Computed values

We ran HSE06 (relaxed in HSE06) on V_O in low-density a-InGaZnO$_{4}$ (5.24 g/cm³) (model 8 (168 atoms/cell), Fermi level at E$_{C}$, reservoir ½O$_{2}$) (remark: a learned potential made the glass; not checked against measurements) and found that its defect formation energy at the lowest-energy site, q = +2 is 2.72 eV.
We ran ωB97M-V//r2SCAN+rVV10 on the reaction O-H* + ZrCp(NMe2)3 → O-Zr(C5H5)(NMe2)2* + HNMe2 (first ligand exchange) on amorphous HfO$_{2}$ with an areal OH density of 6.7 groups/nm² (slab model with a 1.19 nm² lateral cell) (remark: not checked against measurements; one patch of a glass that a learned potential made) and found that its pre-reaction adsorption energy, negative when bound is -1.65 eV and its reaction energy from separated reactants to separated products, best site found is -2.15 eV.
We ran HISS on Br on O's site in alpha-quartz SiO2 (space group P3221) (net spin 1 μB at charge 0 and 0 μB at charge -1) (remark: such values missed their lab check) and found that its emission linewidth at 0 K for hole capture by the -1 charge state is 0.68 eV.
When a Cl atom (bonded to Ta; Cl-Ta 2.27 Å) of intact adsorbed TaCl5 on bare (010) surface of NiSi (space group Pnma, b < a and b < c) (θ = 0.89 nm⁻²) is calculated with PBEsol ΔSCF on r2SCAN+rVV10 geometries (remark: not checked against measurements; the thin slab distorts; the surface is metastable, as it has a lower form; at best metastable, as a reacted form is lower), the shift in chlorine 2p3/2 binding energy, referred to the vacuum level by adding the adsorbate-free surface's work function, from that of Ta-bonded Cl lying 2.32 Å from its heavy neighbor in TaCl$_{5}$ vapor is -1.89 eV.
When HF attack on cyclic SiF$_{2}$O(SiH$_{2}$O) (a molecular model of strained SiO$_{2}$) in aqueous solution with cleavage of the Si–O bond at SiF$_{2}$-O (3 additional explicit water molecules, 1 M etchant, associative mechanism) is calculated with LC-ωPBE-D3(BJ)/SMD//B3LYP-D4 (remark: this method missed its lab check), the Gibbs free energy of association of the separated reactants into the reactant complex at 25 °C is 31.9 kJ mol⁻¹, the ΔG of the first intermediate (adduct) vs. separated reactants at 25 °C is -31.6 kJ mol⁻¹, the TS2 free energy at 25 °C referenced to infinitely separated reactants (Si-F bond forming, 2 H transfers) is 6.2 kJ mol⁻¹, the relative free energy at 25 °C of the adduct formed as the second intermediate, with the sum of the isolated reactants set to zero is -48.4 kJ mol⁻¹, the Gibbs free energy of the third intermediate (adduct) relative to the separated reactants at 25 °C is -56.9 kJ mol⁻¹ and the Gibbs free energy change from the isolated reactants to transition state 3 (silicon–oxygen bond scission) at 25 °C is -44.6 kJ mol⁻¹.
We ran r2SCAN+rVV10 on the band of the symmetric Si-H stretch of SiH2 bonded to two Si (one mode per cell) at the reacting site after the step Si2H6(g) → Si2H5* + H* (at an adatom and the nearest rest atom (bare Si and bare Si)) on clean Si(111)-2×2 with adatoms (computational cell 1.5 nm² in area) (remark: not checked against measurements; this method's intensities are noisy on Si and Ge, and weak ones by twofold or more; the product may have lower forms) and found that its per-cell infrared absorption intensity for light polarized normal to the surface is 2.4 km/mol.
We ran transition-state theory on optB88-vdW//r2SCAN+rVV10 on Mo(CO)6 adsorbed on a full inhibitor layer of hexanethiol (bound by HexSH → C6H13* + S* + ½ H2; 2.6 per nm²), less one molecule per cell, on bare Mo(110) (1.54 nm² cell) (remark: not checked against measurements; the adsorbed molecule has taken so much charge that it has all but reacted; with estimated vibrations) and found that its molecular desorption activation energy from the local Arrhenius slope at 250 °C is 4.39 eV, its log10 k$_{des}$ (k$_{des}$ in s⁻¹) for desorption of the intact molecule at 150 °C is -31.8, its log10 k$_{des}$ (k$_{des}$ in s⁻¹) for desorption of the intact molecule at 250 °C is -21.8 and its log10 k$_{des}$ (k$_{des}$ in s⁻¹) for desorption of the intact molecule at 350 °C is -15.0.
When a substrate-free ZrO$_{2}$ film with a thickness of 8 cation layers, cut parallel to the (011) plane of the polar Pca21 crystal (polar c direction, ε$_{∥}$ = -3% (biaxial), both faces bare, their signs taken from the polarization as cut) is calculated with r2SCAN+rVV10 (remark: not checked against measurements; the film left that phase as it relaxed, and what it became depends on the search), the average cation Bader charge in cation layer 1 (counted from the positive polar surface) is 2.62 e, the average cation Bader charge in cation layer 2 (counted from the positive polar surface) is 2.65 e, the average cation Bader charge in cation layer 3 (counted from the positive polar surface) is 2.66 e, the average cation Bader charge in cation layer 4 (counted from the positive polar surface) is 2.67 e, the average cation Bader charge in cation layer 5 (counted from the positive polar surface) is 2.67 e and the average cation Bader charge in cation layer 6 (counted from the positive polar surface) is 2.66 e.
We ran transition-state theory on r2SCAN+rVV10 on the reaction [C5H14NSi]* + SiH2I2 → I* + [C5H14NSi]SiH2I* at a full inhibitor layer of (dimethylamino)trimethylsilane (bound by SiMe3(NMe2) → SiC5H14N* + ½ H2; 2.0 per nm²) on clean W(110) (A = 1.48 nm², P = 10 Pa) (remark: not checked against measurements; with estimated vibrations) and found that its Arrhenius activation energy of the reaction from the adsorbed state at 400 °C is 0.68 eV, its log10 of the frequency factor for reaction of the adsorbed molecule in s⁻¹ at 400 °C is 12.9, its lg(k/s⁻¹) for the reaction starting from the adsorbed state, 400 °C is 7.8 and its base-10 logarithm of the reactive sticking coefficient, 400 °C is -7.0.
When the gas-phase dissociation Si(nPr)(OMe)3 → Si(OMe)3 + nPr is calculated with B2GP-PLYP-D3(BJ)//ωB97X-D3(BJ) (remark: not checked against measurements), the bond dissociation energy at 0 K is 3.92 eV.
When a vacancy of N in free-standing monolayer h-BN is calculated with dielectric-dependent range-separated hybrid r2SCAN (remark: the conduction band edge is a weakly bound state; such values missed their lab check), the charge-state transition level (+1/0) under the CBM is 3.89 eV and the charge-state transition level (0/-1) under the CBM is 1.59 eV.
We ran rev-vdW-DF2 on Pt(CH$_{2}$CHCH$_{2}$)$_{2}$ dissociation into Pt(CH$_{2}$CHCH$_{2}$) and CH$_{2}$CHCH$_{2}$ on the Si-terminated (011) surface of PtSi (lattice axes b < a < c) and found that its Pt–C distance in the transition state, breaking bond is 3.05 Å, its ν$_{imag}$ of the transition state (magnitude, slab frozen) is 87 cm⁻¹, its total net Bader charge of the adsorbed species in the TS geometry is -1.53 e and its zero-point energy correction to the forward activation energy is -0.04 eV.
We ran CCSD(T) with measured sublimation enthalpies on the reaction Ru(dmbd)(CO)3(g) + H2(g) → Ru(s) + 3 C2H4(g) + 3 CO(g) (dmbd: 2,3-dimethylbutadiene) and found that its enthalpy change of the reaction at 298 K is 2.99 eV.
We ran PBE0-D3(BJ)//ωB97X-D3(BJ) on the gas-phase ligand exchange Ir(MeCp)(chd) + AlH3 → IrH(chd) + AlH2(MeCp) (chd: 1,3-cyclohexadiene) (remark: not checked against measurements) and found that its Δ$_{r}$H(298 K) is 152.8 kJ mol⁻¹.
We ran r²SCAN on an O atom (bonded to 2 In and 2 Zn; 3.16 Å from the defect) at an O vacancy (charge +2; the missing O was bonded to 3 In and 1 Zn; nearest metals In at 2.4 Å, In at 2.5 Å, Zn at 2.7 Å, In at 2.9 Å and Zn at 3.1 Å) in amorphous In-Ga-Zn oxide (In:Ga:Zn = 5:1:6) (remark: not checked against measurements; a learned potential made the glass; without the cell's charged background, about 0.2 eV higher per unit of positive charge; with the core hole its sign may differ) and found that its initial-state ΔBE(O 1s) vs. the O mean in the defect-free film is 0.35 eV and its initial-state ΔBE(O 1s) vs. the same atom without the defect is 0.28 eV.
We ran ωB97M-V//r2SCAN+rVV10 on CNMe adsorbed on hydroxylated α-Al2O3(0001), with 15.3 bridging OH per nm² (coverage 0.73 per nm², intact) (remark: not checked against measurements) and found that its E$_{slab}$+ads − E$_{slab}$ − E$_{ads}$,free is -0.41 eV.
We ran ωB97X-D3(BJ) on gaseous WH2Cl2⁻ (quartet, anion of: dichlorodihydridotungsten) and found that its W–H distance (center to ligand) is 1.719 Å, its W–Cl distance (center to ligand) is 2.395 Å, its Cl–W–Cl angle is 144 deg, its Cl-W-H bond angle (min.) is 100 deg, its max. bond angle Cl-W-H is 101 deg and its H–W–H angle is 105 deg.
We ran HSE06-D3(BJ)//r2SCAN+rVV10 on the reaction ZrI3* + F* + HI(g) → ZrI4* + HF(g) at a top Zr atom (originally bonded to already come out onto the surface, 6.4 Å from its site, and has 6 F) on fluorinated monoclinic ZrO2(-111), with 18.0 F per nm² (in a rebuilt form of the surface, 1.33 nm² cell) (remark: not checked against measurements; a state may be metastable; includes a rearrangement of the surface; the surface has many rebuilt forms, and lower ones may exist; the surface is metastable, as it has a lower form) and found that its reaction energy of ligand uptake is 0.18 eV.
We ran r²SCAN on a boron dopant on a silicon site (BSi) in 4H-SiC (Wyckoff 2b site, 4-fold coordinated by C, mean neighbour distance 1.89 Å) and found that its boron Bader net charge at a total defect charge of -1 is 1.77 e.
When CN adsorbed on a (111) iridium surface already carrying 6.8 CN per square nanometer (slab area 1.03 × 10⁻¹⁴ cm² per cell) is calculated with r2SCAN+rVV10//rev-vdW-DF2 (remark: the same calculation in rev-vdW-DF2 missed its lab check on clean surfaces; the layer rearranges into a higher form than its reference, and a lower one may exist), the energy of formation from CH$_{4}$(g), NH$_{3}$(g) and H$_{2}$(g) is 3.59 eV and the coverage-induced change in adsorption energy from the clean surface (positive if weaker) is 1.06 eV.
When interstitial N inside the layer in free-standing monolayer MoSi2N4 is calculated with r2SCAN+rVV10 (remark: the same atoms are lower as another defect; not checked against measurements), the binding energy of the free neutral atom to the sheet (positive if bound) is -1.08 eV.
We ran optB88-vdW//rev-vdW-DF2 on cyclo[CCH(O)CH$_{2}$CH$_{2}$CCHCH$_{2}$CH](ads) on Rh(111) (remark: the same calculation in rev-vdW-DF2 missed its lab check) and found that its energy of formation from H$_{2}$O(g), CH$_{4}$(g) and H$_{2}$(g) is 7.28 eV.
We ran RPBE on rescaled r2SCAN geometries on F trapped at a vacancy of Pd in Pd2Si (space group P-62m) (the lowest of the inequivalent Pd sites, F next to 1 Si, including the vacancy's formation, F taken from F2 gas, removed Pd referred to the pure element) (remark: not checked against measurements) and found that its heat of solution without zero-point correction is -0.29 eV and its ΔE$_{sol}$ (with r2SCAN ZPE correction) is -0.27 eV.